compound  symmetry  functional  remark  result  experimental value
V4Zn5  I4/mmm  r²SCAN  -  largest atomic moment 0.83 μB; magnetisation 0.00 T; size of the spin polarisation at Fermi level 0.00 %; lead of parallel spins over the best other order -5 meV per magnetic atom  -
PdFe3Sb8  P2/m  r²SCAN  the magnetic order is undecided  largest atomic moment 2.02 μB; magnetisation 0.00 T; size of the spin polarisation at Fermi level 0.00 %; lead of parallel spins over the best other order -19 meV per magnetic atom  -
Zr4PdGa  P4/mcc  r²SCAN  the magnetic order is undecided  largest atomic moment 0.12 μB; magnetisation 0.00 T; size of the spin polarisation at Fermi level 0.00 %; lead of parallel spins over the best other order -4 meV per magnetic atom  -
Ti3Co4Cu  R-3m  r²SCAN  -  largest atomic moment 1.19 μB; magnetisation 0.00 T; size of the spin polarisation at Fermi level 0.00 %; lead of parallel spins over the best other order -27 meV per magnetic atom  -
Ca2V3O8  C2/m  r²SCAN  the magnetic order is undecided  largest atomic moment 0.80 μB; magnetisation 0.22 T; lead of parallel spins over the best other order 1 meV per magnetic atom  -
Ga6NiFe5  Cmmm  r²SCAN  -  largest atomic moment 2.63 μB; magnetisation 0.18 T; size of the spin polarisation at Fermi level 10 %; lead of parallel spins over the best other order -123 meV per magnetic atom  -
UNaF6  Fm-3m  r2SCAN+rVV10  the magnetic order is undecided  largest atomic moment 0.87 μB; magnetisation 0.07 T; lead of parallel spins over the best other order 0.0 meV per magnetic atom  -
GaCo5Ti2B2  P4/mbm  r²SCAN  -  largest atomic moment 0.55 μB; magnetisation 0.17 T; size of the spin polarisation at Fermi level 70 %; lead of parallel spins over the best other order 7 meV per magnetic atom  -
V11Al4  P42/mnm  r²SCAN  -  largest atomic moment 1.02 μB; magnetisation 0.00 T; size of the spin polarisation at Fermi level 0.00 %  -
VF4  P21/c  r²SCAN  -  largest atomic moment 0.74 μB; magnetisation 0.00 T; lead of parallel spins over the best other order -9.9 meV per magnetic atom  -
RhNi12Fe3  P4/mmm  r²SCAN  -  largest atomic moment 3.20 μB; magnetisation 1.28 T; size of the spin polarisation at Fermi level 63 %; lead of parallel spins over the best other order 21 meV per magnetic atom  -
RuBa3O6  P21/c  r²SCAN  -  largest atomic moment 1.05 μB; magnetisation 0.00 T; lead of parallel spins over the best other order -1 meV per magnetic atom  -
Nb3Ca2O8  C2/m  r²SCAN  -  largest atomic moment 0.33 μB; magnetisation 0.00 T; lead of parallel spins over the best other order -41 meV per magnetic atom  -
MnCo5Ga2  R-3m  r²SCAN  -  largest atomic moment 3.22 μB; magnetisation 1.29 T; size of the spin polarisation at Fermi level 22 %; lead of parallel spins over the best other order 95 meV per magnetic atom  -
MnP-type FeAs  Pnma  r²SCAN  -  largest atomic moment 2.02 μB; magnetisation 0.00 T; size of the spin polarisation at Fermi level 0.00 %; lead of parallel spins over the best other order -148 meV per magnetic atom  ordered moment = 0.5 μB (MnP type, for Fe, double helix magnetic order)
NiVGe  Pnma  r²SCAN  -  largest atomic moment 1.72 μB; magnetisation 0.00 T; size of the spin polarisation at Fermi level 0.00 %; lead of parallel spins over the best other order -109 meV per magnetic atom  -